Q: What does r2SCAN give for gallium trifluoride (Pnma, #62)?
A: The mean atoms-in-molecules (AIM) charge on Ga is 2.25 e and the mean atoms-in-molecules (AIM) charge on F is -0.75 e.